DFT results

Formula; Symmetry; Case; Functional; Remark; Result
PdTl2; I4/mcm; (110) surface, slab: large; BEEF-vdW, on RPBE's structures; relaxed again to a volume 8% larger than its try's; "E_ads(H) from BEEF-vdW -0.04 eV; E_ads(S) from BEEF-vdW -0.871 eV; difference in adsorption energies ΔE_ads(H) − ΔE_ads(S) at the BEEF-vdW level 0.83 eV"
K2(NO2)(NO3); P1; gap: G0W0; G0W0 from r²SCAN; -; computed G0W0 direct quasiparticle gap 7.14 eV